Computed values

SrCoNi₂ [R3̄m] was studied in DFT-r2SCAN, where its strontium 4d density of states at the Fermi energy per eV per strontium atom equals 0.28, its cobalt 3d density of states at the Fermi energy per eV per cobalt atom equals 0.82 and its nickel 3d density of states at the Fermi energy per eV per nickel atom equals 1.10.

C₁₁H₇ClN₄O [P1̄] was studied in DFT-HSE06, where its calculated bandgap energy equals 3.30 eV.